Computed values

| formula | space group | system | method | result |
|---|---|---|---|---|
| ScRh5Al7 | Imm2 | (110) surface | GGA-PBEsol | surface energy 1.80 J/m² |
| Mg$_{2}$NiN$_{2}$ | R$\bar{3}$m | neutral Mg-site vacancy ($\mathrm{V_{Mg}}$), Mg-rich | r2SCAN+rVV10 | defect formation energy 5.66 eV |
| CdTeO$_{4}$ (cadmium tellurate) | Pbcn | - | HSE | computed least direct gap 2.91 eV |
| YbNi2As2 | P4/nmm | - | r²SCAN | net moment 0.00 μB per atom |